Computed values

r2SCAN+SOC gives the orthorhombic Th₂Al₂C₃(0 1 0) surface (Pnnm) (5.8 Å film) an electron affinity of 3.1 eV.